DFT results

r²SCAN gives an In atom (bonded to 6 O; 2.48 Å from the defect) at an O vacancy (charge +2; the missing O was bonded to 3 In and 1 Ga; nearest metals In at 2.0 Å, In at 2.1 Å, Ga at 2.3 Å, In at 2.5 Å and Ga at 3.3 Å) in In-Ga-O in the amorphous phase (In:Ga at. ratio 1:1) (remark: such values missed their lab check, which had only other elements; a learned potential made the glass) a quadrupole coupling C_Q of ¹¹⁵In of -263 MHz and a field-gradient asymmetry η of 0.69.